DFT results

V(SO4)2 (C2/m) (at 300 K) was studied in r²SCAN+U+rVV10, where its median relaxation time τ of the heat carriers in the most thermally resistive direction equals 4.2 ps.
Within DFT (r2SCAN), InAsO4·H2O (P-1) (at 300 K) is found to have a median τ of heat-carrying phonons of 11 ps.
Ba2(CO3)F2 (Pbcn) (at 300 K) was studied in DFT (r2SCAN), where its median τ of heat-carrying phonons equals 5.4 ps.
BaV3O8 (P2_1/m) (at 300 K) was studied in r²SCAN+U, where its median relaxation time τ of the heat carriers in the most thermally resistive direction equals 1.2 ps.
CsVOF3 (Pbam) (at 300 K) was studied in r²SCAN+U, where its κ-weighted median phonon lifetime for transport along the most conductive direction equals 0.79 ps.
Within r²SCAN+rVV10, KAlH4P4O14 (P-1) (at 300 K) is found to have a κ-weighted median phonon lifetime for transport along the most conductive direction of 6.2 ps.
Within r²SCAN+U, β-MnO2 (P4_2/mnm) (at 600 K) is found to have a median τ of heat-carrying phonons of 4.5 ps.
AgSc(SeO4)2 (C2/m) (at 300 K) was studied in DFT (r2SCAN), where its κ-weighted median phonon lifetime for transport along the most conductive direction equals 0.85 ps.
MoO(SO4) (P-1) (at 300 K) was studied in r²SCAN+U, where its κ-weighted median phonon lifetime for transport along the most conductive direction equals 14 ps.
Within DFT (r2SCAN), Na2BO2(OH) (Pnma) (at 300 K) is found to have a κ-weighted median phonon lifetime for transport along the most conductive direction of 1.2 ps.